First-principles data

Task: estimate the DFT (r2SCAN) result for InAlGaP2As (space group Cm, #8).
Answer: electron band mass 0.15 m₀

Task: estimate the DFT (PBE) result for a freestanding sheet of CrOCl (space group Pmmn, #59) (3-layer slab).
Answer: electron band mass 1.05 m₀

Task: estimate the DFT (r2SCAN) result for Pb3STe2 (space group I4/mmm, #139).
Answer: electron band mass 0.19 m₀

Task: estimate the DFT (PBE) result for AlGa2In2P5 (space group R3m, #160).
Answer: electron band mass 0.09 m₀

Task: estimate the PBE+U result for Cr2AgK2RbO8 (space group P-3m1, #164) (remark: doubtful).
Answer: electron band mass 3.87 m₀

Task: estimate the DFT (LDA) result for Sn2Ge2S3Te (space group Pm).
Answer: electron band mass 0.35 m₀

Task: estimate the DFT (PBEsol) result for GaAl3Sr4Si4H4 (space group P3m1, #156) (remark: doubtful: the gap is so narrow that the bands may be inverted).
Answer: electron band mass 0.29 m₀

Q: What does DFT (PBE) give for FeSeS (space group Pmn21, #31)?
A: The electron band mass is 1.46 m₀.

Q: What does DFT (PBEsol) give for ordered MoS0.25Se1.75 (space group Cm, #8)?
A: The electron band mass is 0.62 m₀.

Q: What does r2SCAN+D3(BJ) give for W3MoS4Te3Se (space group Pm)?
A: The electron band mass is 0.55 m₀.

Task: estimate the vdW-DF-C09 result for PbSn2Cs3Br9 (space group P-3m1, #164).
Answer: electron band mass 0.11 m₀

Q: What does r2SCAN+D3(BJ) give for ordered In0.75Ga0.25Te (space group Pm, #6)?
A: The electron band mass is 0.12 m₀.

Task: estimate the DFT (PBEsol) result for SnSi2O6 (space group C2, #5).
Answer: electron band mass 0.57 m₀

Task: estimate the PBE+D3 result for Cs6O2ICl (space group P-6m2, #187).
Answer: electron band mass 0.37 m₀

Task: estimate the PBE+D3(BJ) result for AlB3P2As2 (space group R3m, #160).
Answer: electron band mass 0.34 m₀

Q: What does DFT (PBEsol) give for In2AlSrLiP4 (space group P-42m, #111)?
A: The electron band mass is 0.09 m₀.

Q: What does optB88-vdW give for Y2In5ScN8 (space group Pm, #6)?
A: The electron band mass is 0.12 m₀.

Q: What does DFT (PBEsol) give for TiSi3C4 (space group P3m1, #156)?
A: The electron band mass is 0.44 m₀.

Q: What does DFT (PBEsol) give for B12AsP (space group R3m, #160)?
A: The electron band mass is 0.36 m₀.

Task: estimate the DFT (PBEsol) result for GaAlIn2O6 (space group Cm, #8).
Answer: electron band mass 0.22 m₀

Task: estimate the DFT (LDA) result for HfCaO2F2 (space group R3m, #160).
Answer: electron band mass 3.74 m₀

Q: What does DFT (LDA) give for a sheet of CdMnCl4 (space group C2/m) (1 layer) (remark: doubtful)?
A: The electron band mass is 1.02 m₀.

Q: What does vdW-DF-cx give for a freestanding sheet of MoWS3Se (space group Cm, #8) (2-layer slab)?
A: The electron band mass is 0.69 m₀.

Q: What does DFT (PBE) give for Ag3NbTe3S (space group R3m)?
A: The electron band mass is 1.06 m₀.

Q: What does PBE+D3(BJ) give for a freestanding sheet of ordered Hf0.5Zr0.5Se2 (space group C2/m, #12) (number of layers: 1) (remark: doubtful)?
A: The electron band mass is 0.30 m₀.

Task: estimate the PW91 result for NbAu3Se3S (space group R3m, #160).
Answer: electron band mass 0.21 m₀

Q: What does GLLB-SC give for a freestanding sheet of BN (space group P-6m2, #187) (4-layer slab) (remark: doubtful)?
A: The electron band mass is 0.55 m₀.

Q: What does DFT (PBEsol) give for ScYGeSiO7 (space group P1, #1)?
A: The electron band mass is 0.52 m₀.

Task: estimate the DFT (r2SCAN) result for In4Sc7YN12 (space group I4mm, #107).
Answer: electron band mass 0.30 m₀

Task: estimate the DFT (r2SCAN) result for AlIn3P2AsSb (space group Cm).
Answer: electron band mass 0.07 m₀

Task: estimate the DFT (LDA) result for a freestanding sheet of Sb6STe8 (space group C2/m, #12) (number of layers: 1).
Answer: electron band mass 0.11 m₀

Q: What does rev-vdW-DF2 give for a freestanding sheet of 2H-MoTe2 (2-layer slab)?
A: The electron band mass is 0.54 m₀.